We ran r2SCAN meta-GGA on ordered Sn0.5GeSi0.5C in P1 and found that its mean shortest distance from Sn to any other atom is 2.257 Å.

When Sn3Si2C in Cm is calculated with r2SCAN meta-GGA, the mean shortest distance from Sn to any other atom is 2.417 Å.